When I substituting for S in Hg5S2Te3 [I-4m2] (1 in 10) is calculated with N12 (remark: doubtful: it includes the strain energy of another functional's geometry), the substitution energy E<sub>sub</sub> is -0.38 eV.
When Si<sub>C</sub> in tetragonal YRhBC [P4/nmm] (1 in 8) is calculated with r2SCAN+D3(BJ)-ATM (remark: doubtful), the substitution energy E<sub>sub</sub> is 0.26 eV.
When Rh substituting for Cu (next to 8 Cu) in β1-Cu3Al [Fm-3m] (1 in 24) is calculated with r²SCAN (remark: doubtful), the substitution energy E<sub>sub</sub> is -0.66 eV.
When Mg<sub>Ca</sub> (site 3 of 3) in monoclinic Ca<sub>5</sub>Ga<sub>2</sub>N<sub>4</sub> [P2<sub>1</sub>/c] (1 in 20) is calculated with r2SCAN+rVV10, the substitution energy E<sub>sub</sub> is 0.89 eV.
When As<sub>N</sub> (site 1 of 3) in monoclinic Y<sub>2</sub>Sc<sub>3</sub>InN<sub>6</sub> [C2] (1 in 18) is calculated with HSE, the substitution energy E<sub>sub</sub> is 3.61 eV.
We ran HSE on Sb<sub>Se</sub> in plumboselite (Pb<sub>3</sub>SeO<sub>5</sub>) (1 in 4) (remark: doubtful: it includes the strain energy of another functional's geometry) and found that its substitution energy E<sub>sub</sub> is 0.53 eV.
We ran GGA-PBEsol on W<sub>Ti</sub> (site 1 of 3) in Ti<sub>5</sub>C<sub>3</sub>Si<sub>2</sub> MAX phase (1 in 20) and found that its substitution energy E<sub>sub</sub> is 1.01 eV.
We ran HSE on Pb<sub>Al</sub> in tetragonal BeGaAlSe<sub>4</sub> [I-4] (1 in 8) and found that its substitution energy E<sub>sub</sub> is 2.71 eV.
When Nb substituting for Cu in Cu2ZnGeTe4 [I-42m] (1 in 8) is calculated with HSE (remark: doubtful: it includes the strain energy of another functional's geometry), the substitution energy E<sub>sub</sub> is 1.85 eV.
When P<sub>Sb</sub> in paraelectric SbSI (1 in 8) is calculated with optB88-vdW (remark: doubtful: it includes the strain energy of another functional's geometry), the substitution energy E<sub>sub</sub> is 0.76 eV.
We ran OFR2 on Cd substituting for Ti in Ti3Pt [Pm-3n] (1 in 24) (remark: doubtful: it includes the strain energy of another functional's geometry) and found that its substitution energy E<sub>sub</sub> is 1.00 eV.
When Sb<sub>Pb</sub> (site 2 of 2) in triclinic Pb<sub>3</sub>Sn<sub>2</sub>HgSe<sub>6</sub> [P-1] (1 in 9) is calculated with rev-vdW-DF2 (remark: doubtful: it includes the strain energy of another functional's geometry), the substitution energy E<sub>sub</sub> is 0.84 eV.
When As<sub>Se</sub> in alpha-CuInSe<sub>2</sub> (1 in 16) is calculated with AM05 (remark: doubtful: it includes the strain energy of another functional's geometry), the substitution energy E<sub>sub</sub> is 1.03 eV.
When Sb substituting for Sn (4-fold site) in Sn2GeSi3N8 [R3m] (1 in 4) is calculated with HSE (remark: doubtful: it includes the strain energy of another functional's geometry), the substitution energy E<sub>sub</sub> is 2.59 eV.
When P<sub>Ir</sub> in tetragonal Ba<sub>2</sub>IrO<sub>4</sub> [I4/mmm] (1 in 5) is calculated with MS-B86bl (remark: doubtful: it includes the strain energy of another functional's geometry), the substitution energy E<sub>sub</sub> is -4.75 eV.
When Ag<sub>Mo</sub> in hexagonal Mg<sub>2</sub>Mo<sub>3</sub>O<sub>8</sub> [P6<sub>3</sub>mc] (1 in 6) is calculated with r2SCAN+D3(BJ)-ATM (remark: doubtful: this method may have relaxed the cell to another structure than the given one), the substitution energy E<sub>sub</sub> is 5.31 eV.